First-principles data

Formula & Symmetry & System & Functional & Transition level ε(2+/+) measured from the VBM [eV] & Transition level ε(2+/+) measured down from the CBM [eV] & Transition level ε(+/0) measured from the VBM [eV] & Transition level ε(+/0) measured down from the CBM [eV] \\
\hline
MgCaGe2O6 & No. 15 & Mn substitutional on Mg & HSE06 & 1.18 & 3.99 & 2.50 & 2.67 \\